First-principles data

We ran DD-PBE0 on HSE06 geometries on a substitutional Hf impurity at the In site neighboring the O self-interstitial in InGaZnO4 (space group P2/m, monoclinic) (Ga and Zn ordered in rows, charge +2, spin 1/2, on the In site with 6 O at a mean 2.19 Å, about Cs symmetry, nucleus: Hf with 7 O at 2.04 to 2.30 Å, part of the defect, 2.3 Å from the atom with the most spin) (remark: the isotropic part lacks core polarization) and found that its isotropic component of the ¹⁷⁷Hf hyperfine tensor is -7.78 MHz and its b(¹⁷⁷Hf) in A∥ = a + 2b is -0.55 MHz.

When an O atom (neighbours Ga at 1.94 Å (which has 5 O), Ga at 2.00 Å (4 O), Zn at 2.02 Å (5 O), Zn at 2.06 Å (5 O); 2.85 Å from the defect) at an O vacancy (charge +1; the missing O was bonded to 3 Ga; nearest metals Ga at 1.8 Å, Ga at 2.0 Å, Ga at 2.2 Å, Ga at 3.1 Å and Zn at 3.1 Å) in amorphous InGaZnO_x (In/Ga/Zn molar ratio 1/4/1) is calculated with HSE06 on r2SCAN geometries (remark: a learned potential made the glass; it may ionize in a larger cell; this form is never the stable one in HSE06), the s contribution to the local spin moment in the PAW sphere is 0.013 electrons and the p spin population ρ_p inside the atom's PAW sphere is 0.039 electrons.

We ran RPBE//r2SCAN+rVV10 on the reaction SiH4(g) → SiH3* + H* (dissociative adsorption; SiH3 goes to the C atom and H to the Si atom) at an atom of a step's edge and the lower terrace's nearest (bare C and bare Si) on stepped 4H-SiC(0001) surface with bilayer steps, H-terminated except at the reaction site (surface cell area 2.62 nm²) (remark: not checked against measurements) and found that its adsorption energy of the reactant before it reacts (negative values mean binding) is 0.13 eV and its E_rxn (product vs. separated reactants) is -2.48 eV.

When the etch step (*N)2SiF2 + H2O(g) → (*N)SiF2(OH) + *NH (H2O breaking the Si-N back bond; once the site has reacted with 1 HF) on amorphous Si3N4 with 4.3 NH2 and 4.3 NH per nm² (at the Si that starts bonded to F at 1.59, F at 1.61, N at 1.73 and N at 1.75 Å, whose 1.73 Å bond breaks, 1.16 nm² cell) is calculated with r2SCAN+rVV10 (remark: its edge-sharing tetrahedra may be unusually reactive; one patch of a glass that a learned potential made; one site of one small amorphous model; the surface is metastable, as it has a lower form), the length of the newly formed Si–O bond in the product is 1.71 Å and the length of the newly formed N–H bond in the product is 1.04 Å.

When the gas-phase dissociative ionization e⁻ + AuMe(PF3) → AuMe + PF3⁺ + 2 e⁻ is calculated with r2SCAN-D4//ωB97X-D3(BJ) (remark: not checked against measurements), the thermochemical threshold at 0 K is 12.63 eV.

We ran r2SCAN on the (120) twin–matrix interface in NiSi (structure type MnP) and found that its min. Ni-Ni interatomic distance, d_min is 2.35 Å, its minimum Ni–Si separation is 2.22 Å and its min. Si-Si interatomic distance, d_min is 2.50 Å.

When Hf(Zr) substitutional point defect at the 180° domain wall with (010) wall plane in FE orthorhombic Pca2_1 ZrO2 (defect of charge 0 at (0, 0, 0) in paraelectric parent coordinates, one per 54 Å² of Pbca-like wall, tetragonal pattern inverted, polar layers unshifted) is calculated with r2SCAN on r2SCAN+rVV10 geometries (remark: not checked against measurements), the defect-to-DW binding energy (positive means attraction) is 0.004 eV and the abs(ΔE) between the two domains is 0.000 eV.

When the Ge-O bond-breaking step in wet etching of GeO2 (modeled by the Ge(OH)2F-OGe(OH)3 cluster) by liquid water (neat H₂O, associative path, 3 added explicit H₂O) is calculated with ωB97M-V/C-PCM//B3LYP-D4 (remark: this method missed its lab check; in ωB97M-V/SMD it lies below a neighboring minimum, so is no barrier from that side), the Gibbs free energy of the second transition state (H transfer) relative to the separated reactants at 25 °C is -2.5 kJ/mol.

We ran r2SCAN + Boltzmann transport with a constant relaxation time on Zr2Au2In (space group P4/mbm, tetragonal) (structure optimized with r2SCAN) (remark: this method missed its lab check on Hall coefficients for a constant mean free path; a component's sign depends on the scattering that is assumed; so anisotropic that a polycrystal's value can lie far from the mean) and found that its ordinary low-field Hall coefficient R_H for B ∥ a at 295 K (negative for electrons) is -1.15 ×10⁻¹⁰ m³/C, its ordinary Hall coefficient R_0 in the low-field limit (T = 295 K, H ∥ c, negative for electrons) is -10.0 ×10⁻¹⁰ m³/C and its orientationally averaged weak-field ordinary Hall coefficient at 295 K is -4.11 ×10⁻¹⁰ m³/C.

We ran r2SCAN-D4/SMD//B3LYP-D4 with no outer waters on the aqueous equilibrium [Sn(OH)6]²⁻ + H4SiO4 ⇌ [Sn(H3SiO4)(OH)5]²⁻ + H2O (ligand, in any protonation state: silicate) (remark: not checked against measurements, and ωB97M-V/SMD's mean absolute error on binding constants is 8.1 log units) and found that its decimal logarithm of the equilibrium constant K at 25 °C is 6.7.

We ran r2SCAN + Kubo-Greenwood on PBEsol geometries on random vacancies on the Si sublattice of LuSi (space group Cmcm, orthorhombic) (Si-site fraction 12%, overall site fraction 6.2/100, no phonons, direction-averaged) (remark: not checked against measurements) and found that its residual electrical resistivity is 125 uOhm cm and its residual electrical resistivity normalized by defect concentration is 20 μΩ cm per % of sites.

When bis(tert-butylimido)bis(dimethylamido)molybdenum adsorbed on a full inhibitor layer of pyridine (bound by pyridine → C5H4N* + ½ H2; 4.6 per nm²), less one molecule per cell, on bare (110) face of molybdenum (1.54 nm² supercell, gas pressure 10 Pa) is calculated with transition-state theory on optB88-vdW//r2SCAN+rVV10 (remark: not checked against measurements; its electronic state is in doubt; with estimated vibrations), the log10 of the equilibrium site occupancy (fraction of sites) by the intact molecule at 250 °C, neglecting reactions is -5.6.